Q: What does HSE06 + transition-state theory with a kT/h prefactor give for an N vacancy in the near-interface region of Si3N4 on polar-face Al0.25Ga0.75N (1.4 Å into the amorphous Si3N4 from interface 2, the N face, (000-1), of Al0.25Ga0.75N against Si3N4, total charge +1, reaction: the N vacancy + H2 → 2 H on its cations) (remark: one path at one site in one model; the bonds that change differ from those named; not checked against measurements)?
A: The zero-point-corrected log10 of the reverse reaction rate in s⁻¹ at 125 °C is -0.8 and the zero-point-corrected log10 of the reverse reaction rate in s⁻¹ at 400 °C is 5.1.

Q: What does HISS + transition-state theory with a kT/h prefactor give for a near-interface Ge dangling-bond defect backed by one Ge and two Si at SiO2 on relaxed Si0.75Ge0.25(001) (1.4 Å into the Si0.75Ge0.25 from interface 1, total charge 0, reaction: Ge• + H2O → Ge-OH + H) (remark: one path at one site in one model; the bonds that change differ from those named; the released atom ends up bonded, not free; more than one step, with one saddle converged; the products have a lower arrangement; not checked against measurements)?
A: The zero-point-corrected log10 of the reverse reaction rate in s⁻¹ at 125 °C is -0.5 and the zero-point-corrected log10 of the reverse reaction rate in s⁻¹ at 400 °C is 5.2.

Q: What does HSE06 + transition-state theory with a kT/h prefactor give for an O vacancy near the interface of the (001) face of monoclinic HfO2 on amorphous SiO2 (6.0 Å into the amorphous SiO2 from interface 1, total charge 0, reaction: Si-Si + HCl → Si-Cl + H-Si) (remark: one path at one site in one model; not checked against measurements)?
A: The zero-point-corrected log10 of the reverse reaction rate in s⁻¹ at 125 °C is -10.4 and the zero-point-corrected log10 of the reverse reaction rate in s⁻¹ at 400 °C is -0.7.

Task: estimate the r²SCAN+rVV10 + transition-state theory with a kT/h prefactor result for a near-interfacial In DB backed by one O and two P in the Al2O3/InP(001) heterostructure (In-terminated substrate) (0.4 Å into the InP from interface 2, the lower cation-terminated (001) face of InP against Al2O3, total charge 0, reaction: In• + HCl → In-Cl + H) (remark: one path at one site in one model; the released atom ends up bonded, not free; may include a change elsewhere in the stack; not checked against measurements).
Answer: zero-point-corrected log10 of the reverse reaction rate in s⁻¹ at 125 °C -5.8 and zero-point-corrected log10 of the reverse reaction rate in s⁻¹ at 400 °C 2.1

Task: estimate the HSE06 + transition-state theory with a kT/h prefactor result for a threefold-coordinated C adatom atop a second-layer C, bonded to three Si and carrying a dangling bond, near the SiO2/4H-SiC interface on the polar faces (0.5 Å into the amorphous SiO2 from interface 1, the Si face, (0001), of 4H-SiC against SiO2, total charge 0, reaction: among the atoms of C• + H2O, a step that breaks Si-C and O-H and forms C-H) (remark: one path at one site in one model; a more direct path may be much lower; not checked against measurements).
Answer: zero-point-corrected log10 of the reverse reaction rate in s⁻¹ at 125 °C -28.3 and zero-point-corrected log10 of the reverse reaction rate in s⁻¹ at 400 °C -11.2

Q: What does HSE06 + transition-state theory with a kT/h prefactor give for an As dangling bond with one As, one Ga and one In back-bond near the Al2O3/As-terminated In0.5Ga0.5As(001) interface (1.3 Å into the In0.5Ga0.5As from interface 1, the upper As-terminated (001) face of In0.5Ga0.5As against Al2O3, total charge 0, reaction: As-H → bare As + H on a nearby anion) (remark: one path at one site in one model; the products have a lower arrangement; not checked against measurements)?
A: The zero-point-corrected log10 of the reverse reaction rate in s⁻¹ at 125 °C is 10.9 and the zero-point-corrected log10 of the reverse reaction rate in s⁻¹ at 400 °C is 12.0.

Q: What does RPBE + transition-state theory with a kT/h prefactor give for an Al2=O• dangling bond near the a-Al2O3/1L MoS2 interface (1.7 Å into the amorphous Al2O3 from interface 1, total charge 0, reaction: O-H + H′2 → O-H′ + HH′) (remark: one path at one site in one model; an end point may not be fully relaxed; more than one step, with one saddle converged; not checked against measurements)?
A: The zero-point-corrected log10 of the reverse reaction rate in s⁻¹ at 125 °C is 0.5 and the zero-point-corrected log10 of the reverse reaction rate in s⁻¹ at 400 °C is 5.8.

Q: What does RPBE + transition-state theory with a kT/h prefactor give for a Si dangling bond (backed by two Si and one Ge, a centre of the Pb family) near the interface of SiO2 on Si0.5Ge0.5(001) strained to Si (0.9 Å into the Si0.5Ge0.5 from interface 1, total charge 0, reaction: Si• + H2O → Si-OH + H) (remark: one path at one site in one model; the bonds that change differ from those named; the released atom ends up bonded, not free; may include a change elsewhere in the stack; not checked against measurements)?
A: The zero-point-corrected log10 of the reverse reaction rate in s⁻¹ at 125 °C is 0.9 and the zero-point-corrected log10 of the reverse reaction rate in s⁻¹ at 400 °C is 6.0.